Calculated properties

[r2SCAN meta-GGA] ordered Sr₀.₅Ca₀.₅Al₂O₄ (Pm, no. 6): formation energy = -3.29 eV/atom
[DFT-LDA] ordered HfS₁.₅Se₀.₅ (Pm, no. 6) (remark: doubtful: it includes the strain energy of another functional's geometry): formation energy = -1.60 eV/atom
[PET-OMAD-S (machine-learned potential)] Sn₃As₄ (P4̄3m, no. 215): formation energy = -0.02 eV/atom
[SCAN+rVV10] RbLiTiF₆ (P312, no. 149): formation energy = -3.55 eV/atom